Calculated properties

HSE12s predicts that a neutral V-on-Zn antisite (next to 2 Cu, 2 V and 8 Zn) in VCuZn6 in P4/mmm (32-atom cell) has an electronic density of states near the Fermi level (within about 0.4 eV) of 0.282 states/eV per atom.

EAM (force field) predicts that Cu₃Au₂ in R-3m, #166 (remark: without LO-TO splitting) has a maximum zone-center phonon frequency (no LO-TO splitting) of 308 cm⁻¹.

HSE06 predicts that Ge_Mn[0] in orthorhombic NiMnGe (24-atom cell, from the pure elements) (remark: doubtful: it includes the strain energy of another functional's geometry) has a defect formation energy of 1.95 eV.

r2SCAN gives Ba_La (20-fold site) in Co₄LaB in P6/mmm, #191 (1 in 6) a unit cell dimension a of 5.180 Å, a c of 6.751 Å, an average distance from the dopant site to its 20 nearest neighbors of 3.211 Å and an atomic volume change ΔΩ/Ω0 of 1.391 %.